{"compound": "InGa₂N₂As", "space_group": "P3m1, #156", "system": "15 GPa", "method": "PBEsol", "lowest zone-center optical phonon frequency (negative if imaginary) [1/cm]": 40.25}
{"compound": "MgCu₂Ga₂S₅", "space_group": "Cm, #8", "method": "PBEsol", "E_form [eV atom⁻¹]": -0.76}
{"compound": "Ca₂Pd₂Mg", "space_group": "Immm, #71", "method": "r²SCAN", "density ρ [g cm⁻³]": 4.655, "mean distance to the closest neighbouring atom [Å]": 2.837, "unit-cell parameter a [Å]": 4.310, "lattice parameter b [Å]": 5.904, "c lattice constant [Å]": 8.896, "⟨d⟩ from the Mg site to its 4 NNs [Å]": 2.663}
{"compound": "ZrAgGa₂", "space_group": "P4/mmm, #123", "system": "1.5 GPa", "method": "SG4", "lowest zone-center optical phonon frequency (negative if imaginary) [1/cm]": 100.5}